BaMo6Se8 (R-3): calculated and measured properties

Band gap: calculated: HSE06 hybrid DFT 0.00 eV; r2SCAN meta-GGA 0.00 eV | lab: 0 eV (Chevrel, a metal, no gap)